Computed values

At the DFT (LDA) level, the (110) surface of Ta-Rh compound Ta4Rh (#87) (15.1 Å slab) (remark: doubtful: it includes the strain energy of another functional's geometry) shows a surface energy σ of 3.67 J/m^2.
According to DFT-r2SCAN, the (10-11) surface of Y2Se3 (R-3c) (8.8 Å film) has a surface energy σ of 0.33 J/m^2.
At the DFT-r2SCAN level, the (010) surface of InGa2PSb2 (#8) (8.5 Å slab) shows a surface energy σ of 0.50 J/m^2.
At the SevenNet-0 (machine-learned potential) level, the (100) surface of YNbAsO (P4/nmm) (7.9 Å film) shows a surface energy σ of 1.05 J/m^2.
At the DFT (LDA) level, the (100) surface of MgNi2P2 (I4/mmm) (9.6 Å film) (remark: doubtful: it includes the strain energy of another functional's geometry) shows a surface energy σ of 1.33 J/m^2.
According to SevenNet-0 (machine-learned potential), the (0001) surface of V-Mo compound VMo4 (#166) (17.9 Å slab) has a surface energy σ of 3.23 J/m^2.
According to DFT-PBEsol, the (100) surface of calcium iron iridium phosphide CaFeIrP2 (#119) (3.9 Å slab) (remark: doubtful: the cells may differ in a second way, such as a distortion that only some of them made, so their differences needn't come from the stated change) has a surface energy σ of 1.65 J/m^2.
At the DFT-r2SCAN level, the (110) surface of ScAu (Pm-3m) (4.7 Å film) shows a surface energy σ of 1.23 J/m^2.
At the rigid-ion Morse (force field) level, the (0001) surface of CoTiO3 (R-3) (18.4 Å film) shows a surface energy σ of 0.98 J/m^2.
At the PET-MAD-S 1.6 (machine-learned potential) level, the (110) surface of Ta-Mo compound Ta4Mo5 (#139) (6.8 Å slab) shows a surface energy σ of 2.78 J/m^2.
At the r2SCAN+D3(BJ) level, the (100) surface of LaIr2GaGe (P4/nmm) (12.6 Å film) (remark: doubtful: it includes the strain energy of another functional's geometry) shows a surface energy σ of 1.72 J/m^2.
According to optB88-vdW, the (010) surface of Sb2Se3 (P21/m) (8.0 Å film) (remark: doubtful: it includes the strain energy of another functional's geometry) has a surface energy σ of 0.31 J/m^2.
According to MACE-MPA-0+D3(BJ) (machine-learned potential), the (010) surface of barium palladium oxide BaPdO3 (#12) (8.4 Å slab) has a surface energy σ of 0.95 J/m^2.
At the WC level, the (001) surface of Fe-Pd-Cu compound FePd5Cu6 (#71) (5.7 Å slab) (remark: doubtful: it includes the strain energy of another functional's geometry) shows a surface energy σ of 1.92 J/m^2.
At the HSEsol level, the (100) surface of ordered Ta0.75Nb0.25P (#44) (6.6 Å slab) (remark: doubtful: it includes the strain energy of another functional's geometry) shows a surface energy σ of 2.88 J/m^2.
According to EAM (force field), the (10-10) surface of Mo-Co-Al compound Mo3Co3Al2 (#155) (8.0 Å slab) has a surface energy σ of 1.65 J/m^2.
At the DFT-r2SCAN level, the (100) surface of Zr2Co2Au (P4/mbm) (3.4 Å film) shows a surface energy σ of 1.78 J/m^2.
According to PET-OMAD-S (machine-learned potential), the (001) surface of Nb-Rh compound NbRh (#11) (9.7 Å slab) has a surface energy σ of 2.19 J/m^2.
At the PET-MAD-S 1.6 (machine-learned potential) level, the (010) surface of potassium lithium hafnium selenide K2Li2HfSe4 (#12) (8.0 Å slab) shows a surface energy σ of 0.47 J/m^2.
At the DFT-HSE06 level, the (101) surface of barium strontium scandium oxide BaSr2Sc2O6 (#139) (12.0 Å slab) shows a surface energy σ of 0.67 J/m^2.
At the rMS-RPBEl level, the (010) surface of LiCdInSe3 (Cm) (10.5 Å film) (remark: doubtful: it includes the strain energy of another functional's geometry) shows a surface energy σ of 0.25 J/m^2.
At the DFT (LDA) level, the (11-20) surface of titanium molybdenum carbide TiMoC (#160) (4.5 Å slab) (remark: doubtful: it includes the strain energy of another functional's geometry) shows a surface energy σ of 3.42 J/m^2.
At the DFT-r2SCAN level, the (001) surface of palladium gold indium antimonide Pd6Au3In2Sb (#71) (6.4 Å slab) shows a surface energy σ of 1.20 J/m^2.
According to DFT-PBEsol, the (010) surface of beryllium zinc selenide Be2ZnSe3 (#9) (11.3 Å slab) has a surface energy σ of 0.52 J/m^2.